{"formula": "amorphous InGaZnO4", "case": "Zn atom (bonded to 3 O and 1 H; to 4 O without the defect; 1.69 Å from the defect) at an O vacancy holding two H (charge 0; as two H on metals; the missing O was bonded to 3 In and 1 Ga; nearest metals Ga at 1.7 Å, In at 2.1 Å, In at 2.3 Å, In at 2.6 Å and Zn at 3.4 Å)", "xc": "LAK on r2SCAN geometries", "remark": "such values missed their lab check; a learned potential made the glass", "C_Q(⁶⁷Zn) [MHz]": 16.7}